Computed values

the gas-phase dissociation HfCl2(NMe2) → HfCl(NMe2) + Cl by PBE0-D3(BJ)//ωB97X-D3(BJ) (remark: not checked against measurements; the spin-orbit correction may lower a closed shell slightly too much) => bond dissociation energy at 0 K 5.35 eV
monoclinic ZrO2 in P21/c, B_i center by DD-RSH-CAM (remark: a lower state may be missing; a further charge may be stable; this method missed its lab check) => most positive stable charge state 3 e, minimum stable charge state -1 e
indium gallium oxide (amorphous, 1 In per 2 Ga), Ga atom (bonded to 6 O; 3.93 Å from the defect) at interstitial H (charge -1; as a hydroxyl; nearest metals Ga at 2.5 Å, In at 2.6 Å, Ga at 2.6 Å, In at 2.8 Å and Ga at 2.9 Å) by DFT-r2SCAN (remark: not checked against measurements; a learned potential made the glass; metals trap two of the electrons, and in HSE06 such forms are almost never as stable as charge +1; includes a lasting rearrangement of the glass; without the cell's charged background, about 0.2 eV higher per unit of positive charge; with the core hole its sign may differ) => initial-state chemical shift of the Ga 1s binding energy from its mean in the defect-free film -0.60 eV, defect-induced initial-state shift in the Ga 1s binding energy of the same atom -0.03 eV
an isolated pair of neutral Ge and Hg atoms, lowest electronic state found by scalar-relativistic r²SCAN => energy of the HOMO with the atoms 0.8 Å apart -6.22 eV, energy of the HOMO with the atoms 0.9 Å apart -6.18 eV, energy of the HOMO with the atoms 1 Å apart -5.29 eV, energy of the HOMO with the atoms 1.1 Å apart -5.58 eV, energy of the HOMO with the atoms 1.2 Å apart -5.81 eV, energy of the HOMO with the atoms 1.3 Å apart -5.59 eV
diamond cubic Si, nearest-neighbor N_i–N_i pair, charge 0, C2h symmetry, local vibrational mode: the 2nd highest of 8, shared by the defect's N and N by HSE06 at r²SCAN's lattice => ω_harm (64-site cell, 1 k-point) 991 cm^-1
isolated B⁰–As⁰ atom pair, lowest electronic state found, relative to the separated-atom limit by scalar-relativistic MP2 (remark: not checked against measurements) => potential energy of interaction with the atoms 0.35 Å apart 972.5 eV, potential energy of interaction with the atoms 0.4 Å apart 699.7 eV, potential energy of interaction with the atoms 0.45 Å apart 502.3 eV, potential energy of interaction with the atoms 0.5 Å apart 364.2 eV, potential energy of interaction with the atoms 0.6 Å apart 201.1 eV, potential energy of interaction with the atoms 0.7 Å apart 118.6 eV
ionizing electron–molecule collision e + Ag(OH) → OH + Ag⁺ + 2e in the gas phase by CCSD(T)//ωB97X-D3(BJ) (remark: not checked against measurements) => minimum energy thermochemically required for the reaction at 0 K 9.94 eV
gaseous CFCl2, name: dichlorofluoromethyl radical by PBE0-D3(BJ)//ωB97X-D3(BJ) => IP_ad 8.23 eV
amorphous HfO2 with 6.7 OH/nm², reaction C3H9OSi* + H* → C3H10OSi at a full inhibitor layer of (diethylamino)trimethylsilane (bound by SiMe3(NEt2) + H* → SiC3H9* + C4H11N; 2.5 per nm²), lateral cell area: 1.19 nm² by transition-state theory on HSE06-D3(BJ)//r²SCAN+rVV10 (remark: r2SCAN+rVV10 missed its lab check on layers' densities and losses; one patch of a glass that a learned potential made; the loss may only thin the layer) => log10(r_net / s⁻¹) per site at 150 °C, competing reactions neglected -4.7, log10(r_net / s⁻¹) per site at 250 °C, competing reactions neglected -0.1, log10(r_net / s⁻¹) per site at 350 °C, competing reactions neglected 3.0, log10(r_net / s⁻¹) per site at 450 °C, competing reactions neglected 5.0
homogeneous gas-phase protolytic reaction between Rh(CH2CHCH2)(CO)2 and HCOOH producing Rh(HCOO)(CO)2 and CH3CHCH2 by transition-state theory with Eckart tunneling on PBE0-D3(BJ)//ωB97X-D3(BJ) (remark: the same calculation in ωB97M-V missed its lab check on rates; part of the path wasn't followed, so the barrier may be higher) => log10 k at 100 °C (high-pressure limit, k in cm³ molecule⁻¹ s⁻¹) -22.4, log10 k at 200 °C (high-pressure limit, k in cm³ molecule⁻¹ s⁻¹) -21.0, log10 k at 300 °C (high-pressure limit, k in cm³ molecule⁻¹ s⁻¹) -19.9, log10 k at 400 °C (high-pressure limit, k in cm³ molecule⁻¹ s⁻¹) -19.1
a-InGaZnO4 cooled at a rate of 3 × 10¹² K/s, In atom (with a share of the trapped electrons; neighbours O at 2.06, 2.11, 2.14 and 2.25 Å; nearest metal Ga at 2.77 Å; 1.98 Å from the defect) at an O vacancy (charge 0; the missing O was bonded to 2 In, 1 Ga and 1 Zn; nearest metals Ga at 1.5 Å, Zn at 1.8 Å, In at 2.0 Å, In at 2.5 Å and Zn at 3.3 Å) by DFT-r2SCAN (remark: such values missed their lab check, which had only other elements; a learned potential made the glass) => ¹¹⁵In C_Q 129 MHz, ηQ 0.55
amorphous Al2O3 between TiN(001) electrodes, Al atom (bonded to 4 O at 1.73 to 1.80 Å; 2.7 Å into the amorphous Al2O3 from the electrode's outer plane) in a stack by PBEsol ΔSCF on r²SCAN geometries (remark: atoms' shifts narrowly missed their lab check; one small model of the interface; the stack has a lower, rebuilt form; the oxide's binding energies are probably too high) => Al 2p core-level binding energy referenced to EF and calibrated against one experimental peak 75.16 eV